[SOGGA] orthorhombic Ti5Ir (space group Cmmm, no. 65): average DOS within approximately ±0.2 eV of the Fermi level = 1.342 states/eV per atom
[HISS] γ'-MoC (space group P6_3/mmc, no. 194), at 12 GPa: minimum optical phonon frequency ω_min at the Γ point (imaginary modes negative) = 167.4 cm^-1
[DD-r2SCANH] triclinic RbLi2InBr5Cl (space group P1, no. 1): computed band-gap energy = 6.0 eV
[DFT (LDA)] trigonal Cs2KNb3O9 (space group P3m1, no. 156) (remark: doubtful: it includes the strain energy of another functional's geometry): energy of mixing ΔE_mix (reference states: KNbO3 and CsNbO3, both in space group R3m) = 15.05 meV per atom
[DFT-PBEsol] tetragonal RhIn2 (space group P4/mmm, no. 123): transverse acoustic velocity v_T in polycrystalline form = 2.329 km s⁻¹, Debye temperature from elastic constants = 282.2 K
[r2SCAN+rVV10] orthorhombic InAl3PSb3 (space group Pmm2, no. 25) (remark: doubtful: it includes the strain energy of another functional's geometry): ΔE_f = -0.3 eV/atom
[DFT-r2SCAN] rhombohedral Sn4SSe3 (space group R-3m, no. 166), uniaxial [1-100] strain of -1.2% (remark: without LO-TO splitting): maximum zone-center phonon frequency (no LO-TO splitting) = 202 cm^-1
[DFT-r2SCAN] hexagonal BaAu3Ga2 (space group P6/mmm, no. 191): average DOS within approximately ±0.2 eV of the Fermi level = 0.398 states/eV per atom, unscreened plasma energy averaged over polarisation directions = 5.929 eV, ħω_p,ab = 4.388 eV, c-axis Drude plasma frequency = 8.182 eV, product of resistivity and electron mean free path, averaged over directions = 12.42 10⁻¹⁶ Ω m², ab-plane ρ × λ = 17.76 10⁻¹⁶ Ω m²